1. Co3CuGa4 [Im-3m]: r2SCAN+rVV10 largest atomic magnetic moment 0.85 μB, spontaneous magnetization 0.28 T, modulus of the electron spin polarization P(E_F) 8 %, energy advantage of parallel spin alignment over the best alternative arrangement 11 meV per magnetic atom
2. Zn3BeSe4 [I-42m]: r2SCAN+rVV10 modulus of rigidity 35 GPa, modulus of elasticity in tension 90 GPa
3. Zr5Cd4SnB8 [P3m1]: r2SCAN meta-GGA mean atomic volume 14.3 Å³/atom
4. PtTcP8F24 [P-43m], (211) surface plane: r2SCAN+rVV10 (remark: perhaps lowered by a distortion) E_surf 0.06 J/m²